When a neutral oxygen monovacancy (VO) (site 2 of 6) in B₂Cd₃O₆ (P1̄, no. 2) (44-atom supercell, referenced to the pure elements) is calculated with r²SCAN+D3(BJ)-ATM (remark: doubtful: it includes the strain energy of another functional's geometry), the formation energy E_f is 5.10 eV.
We ran PBEsol+D3(BJ) on a lead-for-germanium substitution (PbGe) in stannite Cu₂GeHgS₄ (I4̄2m, no. 121) (1 out of 4) and found that its computed energy gap between occupied and unoccupied states is 0.025 eV.